Simulation summary

With r2SCAN+rVV10, we obtain for an inhibitor layer of 1-hexene (bound by BuCHCH2 → C6H11* + ½ H2) on Ru(0001) (clean surface) (A = 1.57 nm², θ = 0.6 molecules nm⁻²) a vdW surface coverage fraction of 0.24, a maximum gap diameter, d_max of 8.6 angstrom and a ⟨z_top⟩ of the adsorbed molecules relative to the surface of 4.4 angstrom. With r2SCAN+rVV10, we obtain for an inhibitor layer of (dimethylamino)trimethylsilane (bound by SiMe3(NMe2) + H* → SiC3H9* + C2H7N) on Si(100)-(2×1):OH,H (one pair per dimer, OH confined to one side of the dimer row) (A = 1.18 nm², θ = 0.8 molecules nm⁻²) a vdW surface coverage fraction of 0.27, a maximum gap diameter, d_max of 8.3 angstrom and a ⟨z_top⟩ of the adsorbed molecules relative to the surface of 3.7 angstrom. With r2SCAN+rVV10, we obtain for an inhibitor layer of hexanethiol (bound by HexSH + OH* → C6H13S* + H2O) on amorphous SiO₂ with 4.1 OH per 100 Å² of surface (A = 1.45 nm², θ = 0.7 molecules nm⁻²) (remark: one patch of a glass that a learned potential made; the slab has a lower form; this layer may not form) a vdW surface coverage fraction of 0.32, a maximum gap diameter, d_max of 7.5 angstrom and a ⟨z_top⟩ of the adsorbed molecules relative to the surface of 1.1 angstrom. Calculations on an inhibitor layer of butylamine (bound by BuNH2 → C4H10N* + ½ H2) on bare TiN(100) (1.78 nm² cell, 0.6 molecules per nm²) with r2SCAN+rVV10 yield a vdW surface coverage fraction of 0.17, a maximum gap diameter, d_max of 11.4 angstrom and a ⟨z_top⟩ of the adsorbed molecules relative to the surface of 4.6 angstrom. With r2SCAN+rVV10, we obtain for an inhibitor layer of trimethoxy(phenyl)silane (bound by SiPh(OMe)3 → SiC9H13O3* + ½ H2) on Mo(110) (clean surface) (A = 1.54 nm², θ = 0.7 molecules nm⁻²) a vdW surface coverage fraction of 0.41, a maximum gap diameter, d_max of 6.2 angstrom and a ⟨z_top⟩ of the adsorbed molecules relative to the surface of 6.3 angstrom. With r2SCAN+rVV10, we obtain for an inhibitor layer of butanethiol (bound by BuSH → C4H9S* + H*, opening a bond of the surface) on F/NH-terminated amorphous Si₃N₄ (4.3 F nm⁻², 4.3 NH nm⁻²) (A = 1.16 nm², θ = 0.9 molecules nm⁻²) (remark: one patch of a glass that a learned potential made; sensitive to the site; the slab has a lower form; this layer may not form) a vdW surface coverage fraction of 0.31, a maximum gap diameter, d_max of 7.5 angstrom and a ⟨z_top⟩ of the adsorbed molecules relative to the surface of 3.7 angstrom. With r2SCAN+rVV10, we obtain for an inhibitor layer of 3-hexyne (bound by hexyne + H* → C6H11*) on amorphous WO3 with 4.1 OH per nm² (a model of tungsten's native oxide) (1.46 nm² cell, 0.7 molecules per nm²) (remark: one patch of a glass that a learned potential made) a vdW surface coverage fraction of 0.25, a maximum gap diameter, d_max of 8.5 angstrom and a ⟨z_top⟩ of the adsorbed molecules relative to the surface of 3.1 angstrom. With r2SCAN+rVV10, we obtain for an inhibitor layer of trimethoxy(propyl)silane (bound by Si(nPr)(OMe)3 → SiC5H13O2* + CH2O* + ½ H2) on W(110) (clean surface) (A = 1.48 nm², θ = 0.7 molecules nm⁻²) a vdW surface coverage fraction of 0.41, a maximum gap diameter, d_max of 6.6 angstrom and a ⟨z_top⟩ of the adsorbed molecules relative to the surface of 4.9 angstrom. With r2SCAN+rVV10, we obtain for an inhibitor layer of aniline (bound by aniline → C6H6N* + ½ H2) on Cu(110) (clean surface) (A = 1.08 nm², θ = 0.9 molecules nm⁻²) a vdW surface coverage fraction of 0.35, a maximum gap diameter, d_max of 7.4 angstrom and a ⟨z_top⟩ of the adsorbed molecules relative to the surface of 2.7 angstrom. Calculations on a full inhibitor layer of aniline (bound by aniline → C6H6N* + H*) on bare amorphous HfO₂ surface (A = 1.19 nm², θ = 1.7 molecules nm⁻²) with r2SCAN+rVV10 (remark: one patch of a glass that a learned potential made; some protons have moved) yield a vdW surface coverage fraction of 0.60, a maximum gap diameter, d_max of 4.1 angstrom and a ⟨z_top⟩ of the adsorbed molecules relative to the surface of 3.0 angstrom. Calculations on an inhibitor layer of butylphosphonic acid (bound by BuPO3H2 → PC4H10O3* + ½ H2) on Co(0001) (clean surface) (A = 1.47 nm², θ = 0.7 molecules nm⁻²) with r2SCAN+rVV10 yield a vdW surface coverage fraction of 0.26, a maximum gap diameter, d_max of 8.1 angstrom and a ⟨z_top⟩ of the adsorbed molecules relative to the surface of 5.2 angstrom.